DFT results

| Crystal | Symmetry | Theory | Computed band gap [eV] |
|---|---|---|---|
| orthorhombic CuMg28AuAl2O32 | Cmmm | r²SCANh | 1.77 |
| tetragonal KCuZnTe2 | I-4m2 | HSE | 1.80 |
| HgCdSe2 | P-4m2 | G0W0 with spin-orbit coupling | 0.48 |
| monoclinic Ba4MgSn11O16 | Pm | r²SCANh | 2.53 |